Q: What does PBEsol give for Tl₃SeO₃F₃ in R3 (keeping the Tl₃TeO₃F₃ lattice)?
A: The median ħω of optical transitions is 6.268 eV.

Task: estimate the PBEsol result for ordered WAl₀.₅In₀.₅O₄ in Cm.
Answer: median ħω of optical transitions 5.373 eV

Q: What does WC give for YbFCl in P4/nmm?
A: The median ħω of optical transitions is 8.223 eV.

Task: estimate the GW (G₀W₀@r2SCAN) result for diaboleite (H₄Pb₂CuO₄Cl₂).
Answer: median ħω of optical transitions 10.53 eV

Task: estimate the HSE06 result for tetragonal CsSnBr₃ (keeping the CsPbBr₃ lattice).
Answer: median ħω of optical transitions 5.202 eV

Q: What does r²SCAN give for Ba₂SnO₄ in Fddd?
A: The median ħω of optical transitions is 8.964 eV.

Task: estimate the r²SCAN result for CuNbO3 in R-3.
Answer: median ħω of optical transitions 2.647 eV

Task: estimate the r²SCAN result for Rb₂PbCd₂Se₄ in C2/m (pressure: 4 GPa).
Answer: median ħω of optical transitions 5.007 eV

Q: What does PBEsol give for MgGeF₆ in P-31c?
A: The median ħω of optical transitions is 14.34 eV.

Q: What does GAM give for Pb₂ZnWO₆ in I4/m?
A: The median ħω of optical transitions is 5.217 eV.

Q: What does r²SCAN give for CaPb2O5 in P-1?
A: The median ħω of optical transitions is 5.084 eV.

Q: What does r²SCAN give for Li3PO4 in P-43m?
A: The median ħω of optical transitions is 13.97 eV.